{"compound": "cubic MnFe3N4", "space_group": "P-43m, #215", "method": "r2SCAN", "highest magnetic moment on any atom [μB]": 3.14, "μ_0M [T]": 0.10, "magnitude of the spin polarization at the Fermi level [%]": 62, "magnetic energy difference ΔE = E_other − E_FM (lowest-energy other order) [meV per magnetic atom]": -241}
{"compound": "orthorhombic Mn3Sb2", "space_group": "Ibam, #72", "method": "r2SCAN", "highest magnetic moment on any atom [μB]": 4.26, "μ_0M [T]": 0.55, "magnitude of the spin polarization at the Fermi level [%]": 78, "magnetic energy difference ΔE = E_other − E_FM (lowest-energy other order) [meV per magnetic atom]": -146}
{"compound": "trigonal Cs2Mn3Br8", "space_group": "P-3m1, #164", "method": "r2SCAN+U", "remark": "the magnetic order is undecided", "highest magnetic moment on any atom [μB]": 4.54, "μ_0M [T]": 0.11, "magnetic energy difference ΔE = E_other − E_FM (lowest-energy other order) [meV per magnetic atom]": -19}
{"compound": "LiO3", "space_group": "I41md", "method": "r2SCAN", "remark": "the magnetic order is undecided", "highest magnetic moment on any atom [μB]": 0.31, "μ_0M [T]": 0.15, "magnetic energy difference ΔE = E_other − E_FM (lowest-energy other order) [meV per magnetic atom]": 0.4}
{"compound": "BaCoMnOS2", "space_group": "P21/m", "method": "r2SCAN", "highest magnetic moment on any atom [μB]": 3.61, "μ_0M [T]": 0.00, "magnetic energy difference ΔE = E_other − E_FM (lowest-energy other order) [meV per magnetic atom]": -196.7}
{"compound": "tetragonal MnAu4", "space_group": "I4/m, #87", "method": "r2SCAN", "highest magnetic moment on any atom [μB]": 4.29, "μ_0M [T]": 0.60, "magnitude of the spin polarization at the Fermi level [%]": 5, "magnetic energy difference ΔE = E_other − E_FM (lowest-energy other order) [meV per magnetic atom]": 21, "expt.": "ordered moment = 4.15 μB (for Mn), saturation moment per atom = 0.83 μB (macroscopic magnetization)"}
{"compound": "LiMn2O2(PO4)", "space_group": "P-1", "method": "r2SCAN+U", "highest magnetic moment on any atom [μB]": 3.25, "μ_0M [T]": 0.00, "magnetic energy difference ΔE = E_other − E_FM (lowest-energy other order) [meV per magnetic atom]": -37}
{"compound": "Fe3CrO6", "space_group": "C2/m", "method": "r2SCAN+U", "highest magnetic moment on any atom [μB]": 3.91, "μ_0M [T]": 0.21, "magnetic energy difference ΔE = E_other − E_FM (lowest-energy other order) [meV per magnetic atom]": -192}
{"compound": "tetragonal Zn3FeS4", "space_group": "P-4m2, #115", "method": "r2SCAN", "highest magnetic moment on any atom [μB]": 3.22, "μ_0M [T]": 0.00, "magnetic energy difference ΔE = E_other − E_FM (lowest-energy other order) [meV per magnetic atom]": -169}
{"compound": "cubic K2NiI6", "space_group": "Fm-3m, #225", "method": "r2SCAN+rVV10", "highest magnetic moment on any atom [μB]": 0.54, "μ_0M [T]": 0.01, "magnitude of the spin polarization at the Fermi level [%]": 34}
{"compound": "tetragonal Sr3TiIrO7", "space_group": "I4mm, #107", "method": "r2SCAN", "remark": "the magnetic order is undecided", "highest magnetic moment on any atom [μB]": 0.46, "μ_0M [T]": 0.07, "magnitude of the spin polarization at the Fermi level [%]": 76, "magnetic energy difference ΔE = E_other − E_FM (lowest-energy other order) [meV per magnetic atom]": 0.0}
{"compound": "rhombohedral Ni2MnTeO6", "space_group": "R3, #146", "method": "r2SCAN+U", "highest magnetic moment on any atom [μB]": 4.11, "μ_0M [T]": 0.11, "magnetic energy difference ΔE = E_other − E_FM (lowest-energy other order) [meV per magnetic atom]": -26}